Simulation summary

formula; space group; case; theory; remark; result
HfZrO4; P-1; Li on Zr's site, an ordered alloy; DD-RSH-CAM; -; "nearest-neighbour distance dNN of Li (neighbour: O), charge -3 1.92 Å; distance of the Li atom from the lattice site, charge -3 0.27 Å"
rhombohedral BaTiO3; R3m; Li on Ti's site; DD-RSH-CAM; this charge state isn't settled; "nearest-neighbour distance dNN of Li (neighbour: O), charge +1 1.89 Å; distance of the Li atom from the lattice site, charge +1 0.70 Å; nearest-neighbour distance dNN of Li (neighbour: O), charge 0 1.89 Å; distance of the Li atom from the lattice site, charge 0 0.61 Å; nearest-neighbour distance dNN of Li (neighbour: O), charge -3 2.18 Å; distance of the Li atom from the lattice site, charge -3 0.15 Å"